Simulation summary

* incoming H atom adsorbed on Ru(10-15) with 11.8 B per nm² already on the surface, supercell area of 1.35 nm²: RPBE//rev-vdW-DF2 (remark: the same calculation in rev-vdW-DF2 missed its lab check on clean surfaces) formation energy (against H2(g)) -0.45 eV, change in adsorption energy from the clean surface (positive if weaker) 0.08 eV
* bilayer of GaSe-type GaInSe2 (Se-Ga-In-Se from the bottom) on ZrSe2 midway between AbC AbbA and AbC BccB stacking, stacking notation starts at the bottom, capitals mark anions, common in-plane lattice imposed on the layers: HSE06-D3(BJ) on r2SCAN+rVV10 geometries (remark: not checked against measurements) electrostatic potential step (vacuum above minus below) -264.9 mV
* bare Si0.5Ge0.5(100), with buckled dimers (p(2×2)), one impact of a neutral 50 eV Ar atom, incident along the normal, aimed at a point 0.1 Å from the middle of the widest gap between the top atoms, on a line that passes 0.51 Å from Ge 2.9 Å below the top and 1.52 Å from Ge 4.3 Å below the top, slab at 0 K: r2SCAN molecular dynamics (remark: the slab is thin for this impact; one trajectory, not a mean) kinetic energy of the atoms that stay (at the run's end, after 416 fs) 4.52 eV, gain in potential energy (at the run's end, after 416 fs) 16.02 eV, energy carried off by the damping that stands for the surrounding solid (at the run's end, after 416 fs) 19.92 eV
* amorphous InGaZnO_x (In/Ga/Zn molar ratio 5/1/6), In atom (bonded to 5 O; 3.78 Å from the defect) at an O vacancy holding one H (charge -1; as H on metal; the missing O was bonded to 2 In and 2 Zn; nearest metals Zn at 2.0 Å, In at 2.0 Å, Zn at 2.2 Å, In at 2.4 Å and Zn at 3.1 Å): HSE06 on r2SCAN geometries (remark: such values missed their lab check, which had only other elements; a learned potential made the glass; it may ionize in a larger cell; metals trap two of the electrons, and in HSE06 such forms are almost never as stable as charge +1; the sign means little, as η is near 1) quadrupole coupling C_Q of ¹¹⁵In -281 MHz
* amorphous SiO2 with 4.1 OH per nm², etch step (*O)3Si(OH) + HF(g) + H2O(g) → (*O)2SiF(OH) + *OH + H2O(g) (HF breaking the Si-O back bond, with H2O as the proton's relay), at a site where one Si atom starts bonded to O at 1.60, O at 1.63, O at 1.64, O at 1.64 Å, 1.45 nm² cell: transition-state theory on RPBE//r2SCAN+rVV10 (remark: r2SCAN+rVV10 missed its lab check on barriers; a higher saddle may lie on the way; one patch of a glass that a learned potential made; one site of one small amorphous model; the surface is metastable, as it has a lower form) log10 of the rate constant of crossing the barrier in s⁻¹ (from the adsorbed state, 25 °C) -11.8, log10 of the rate constant of crossing the barrier in s⁻¹ (from the adsorbed state, 250 °C) -1.3, log10 of the rate constant of crossing the barrier in s⁻¹ (from the adsorbed state, 600 °C) 4.2
* the product complex of the gas-phase protolysis Ta((CH3)3CN)(N(CH3)2)3 + HI → Ta((CH3)3CN)(N(CH3)2)2I + HN(CH3)2, singlet: ωB97X-D3(BJ) H-N distance (bond that the reaction forms) 1.02 Å, H-N Mayer bond order (bond that the reaction forms) 0.94
* perovskite BaTiO₃ supercell of 8 formula units with 1 Ba replaced by La and another 1 by Li, stress-free P4mm structure, most stable ordering found, pseudocubic frame with a ≤ b ≤ c: PBEsol (remark: not checked against measurements; the cell is polar, so this may be a frozen ferroelectric's response; includes local shifts around the defects) ionic polarization from formal charges 28.4 μC/cm²
* Ga₂O₃ with an amorphous structure, Ga atom (bonded to 5 O; 2.91 Å from the defect) at an O vacancy holding one H (charge -1; as H on metal; the missing O was bonded to 3 Ga; nearest metals Ga at 2.0 Å, Ga at 2.0 Å, Ga at 2.6 Å, Ga at 2.7 Å and Ga at 3.0 Å): r2SCAN (remark: such values missed their lab check; a learned potential made the glass; metals trap two of the electrons) quadrupole coupling C_Q of ⁷¹Ga 12.7 MHz, field-gradient asymmetry η 0.80
* the aqueous cleavage of the Si-O bond of SiF3-OPO(OH)2 (a cluster model of phosphosilicate glass) by HF with H3O⁺, 3 further explicit waters, etchant at 1 mol/L, its parts already together, associative path: PBE0-D3(BJ)/SMD//B3LYP-D4 (remark: this method missed its lab check) Gibbs energy barrier at 25 °C (largest rise from the reactants or any minimum reached first) 26.2 kJ/mol, log10 of the Eyring rate per bond in s⁻¹ (25 °C, 1 mol/L of preassociated etchant) 8.2
* clean a-Al₂O₃ slab, surface O atom (bonded to 2 Al, and to B of the adsorbate; 0.2 Å above the adsorbate-free surface's top heavy atom; one of 2 alike) beside reacted BCl3 (split into BCl2 (on Al and O) and Cl (on Al)), adsorbed at an areal density of 0.90/nm²: r2SCAN on r2SCAN+rVV10 geometries (remark: one small patch, and a learned potential made the glass; other products may be lower) Bader charge of O (ground state) -1.64 e, Bader charge of O (with the core hole, counting its charge) -0.94 e, range of the initial-state O 1s shifts over the like atoms (highest less lowest) 0.07 eV
* sphalerite-type CdTe, As-for-Te substitution, charge -1, atom: Te with 4 Cd at 2.82 to 2.89 Å, 4.6 Å from the defect: PBEsol ΔSCF on r2SCAN geometries (remark: such values missed their lab check, which had only other elements) core-level Te 3d binding-energy shift (relative to the perfect crystal) -0.29 eV
* gaseous Co(CO)(NO)(NMe3), name: carbonyl(nitrosyl)(trimethylamine)cobalt: B2GP-PLYP-D3(BJ)//ωB97X-D3(BJ) (remark: not checked against measurements) vertical ionization energy 6.71 eV, adiabatic ionization energy 6.21 eV, adiabatic electron affinity 0.83 eV, anion vertical detachment energy 1.34 eV
* amorphous InGaZnO4 with 6.9 OH per nm², band of the Ga-O stretch of OH bonded to Ga (one mode per cell) at the reacting site after the step O-SiH3* + H2O → O-SiH2(OH)* + H2 (earlier: SiH3(NiPr2) binds at O-H and loses NiPr2 as HNiPr2), 1.2 nm² cell: rev-vdW-DF2 (remark: not checked against measurements; one small patch, and a learned potential made the glass; the product may have lower forms) infrared intensity (per cell, field normal to the surface) 11 km/mol
* A-type La₂O₃, C-for-O substitution, overall spin moment 1 μB when the defect charge is +5, 0 μB when it is +4, metastable arrangement when it is +5: HSE06 (remark: it has rearranged away from the named sites; one charge is never the lowest (negative U); an unsure charge correction; such energies were too low in their lab check) vertical emission energy if radiative (electron capture at charge +5) 3.08 eV
* clean (001) face of HfO₂ in the monoclinic phase, F atom (bonded to Mo; F-Mo 1.81 Å; one of 2 alike) of intact adsorbed MoF6, adsorbed at an areal density of 0.95/nm²: r2SCAN on r2SCAN+rVV10 geometries (remark: the surface is metastable, as it has a lower form; partly dissociated, with a bond stretched by over 18%; at best metastable, as a reacted form is lower; a bond of the surface opens; less sure, as electrons probably drifted into a level that the hole pulls down) Bader charge of F (with the core hole, counting its charge) 0.06 e, adsorbate's gain of Bader electrons with the core hole (which overstates the charge transfer) 0.35
* In (space group I4/mmm, No. 139), bct structure, shear on the (011) plane in the [1-11] direction, remaining stresses relaxed to zero: r2SCAN (remark: in r2SCAN the structure is unstable, or nearly so, even before it's strained) shortest In-In distance (among the unstrained crystal's neighbours, at the highest stress) 3.18 Å, longest In-In distance (among the unstrained crystal's neighbours, at the highest stress) 3.55 Å
* adsorbate-free anatase TiO₂(101), ordered monolayer of the phosphonic acid C11H26NO3P (R-PO(OH)2 → RPO3H* + H*, R = 11-aminoundecyl, H* on a surface anion), surface density 2.58 molecules per nm², 1 in each cell: BEEF-vdW on rev-vdW-DF2 geometries (remark: not checked against measurements) reaction energy per molecule (from the uncoated surface and the gas, negative if favourable) -2.41 eV
* otherwise bare Ge(001)-(2×1), reaction Ga(CH3)2* → GaCH3* + CH3* (decomposition of an adsorbed fragment; the group's CH3 moves to a surface Ge atom that is three or more bonds from its site, and its Ga atom bonds to a surface Ge atom that is bonded to its site) at neighbouring atoms of two dimers in one row (Ge-Ga(CH3)2 and Ge-CH3), 2.56 nm² supercell: rev-vdW-DF2//r2SCAN+rVV10 (remark: r2SCAN+rVV10 missed its lab check on barriers; a lower path may exist; the surface rearranged as it relaxed) activation barrier 0.62 eV, reverse barrier 0.96 eV
* gaseous GaMe3(NMe3), name: trimethyl(trimethylamine)gallium: G0W0@ωB97X-D3(BJ)//ωB97X-D3(BJ) (remark: not checked against measurements) binding energy of occupied level 14 (counted from the highest, with levels of like energy grouped) 24.0 eV, binding energy of occupied level 15 (counted from the highest, with levels of like energy grouped) 24.2 eV, binding energy of occupied level 16 (counted from the highest, with levels of like energy grouped) 29.6 eV
* uncoated NiAl(110) substrate, ordered monolayer of the carboxylic acid C19H38O2 (R-COOH → RCOO* + ½ H2, R = octadecyl), surface density 3.46 molecules per nm², 2 in each cell: rev-vdW-DF2 (remark: this kind of calculation missed its lab check) monolayer thickness (from the uncoated surface's top atom to the molecules', not counting H) 17.0 Å
* In adatom on Al(111): PBEsol (remark: the same calculation in r2SCAN+rVV10 missed its lab check on barriers) hopping diffusion barrier in the easiest direction 0.031 eV
* reaction Si2Cl6* → 2 SiCl3* on Mo/Si-terminated tetragonal MoSi2(110): RPBE//rev-vdW-DF2 (remark: the barrier may be too low, as DFT didn't follow the whole path; it probably has a faster way to split) activation barrier from the adsorbed reactant 0.39 eV, energy of the transition state relative to the gas-phase reactant 0.33 eV
* WC (space group P-6m2), WC-type structure, in shear on (10-10) along [0001], other stresses relaxed: PBEsol (remark: the same calculation in r2SCAN missed its lab check) ideal shear strength (first peak of the true stress) 34.9 GPa
* luzonite Ga3AlAs4 (space group P-43m), Se on As's site, an ordered alloy, in the growth that favours it most, with chemical potentials relative to the elements of -1.45 eV for Se and -0.9 eV for As: r2SCAN with HSE06 band edges + a hydrogenic model with r2SCAN's band mass (remark: not checked against measurements) formation energy with Fermi level at valence band top (charge 0) 1.24 eV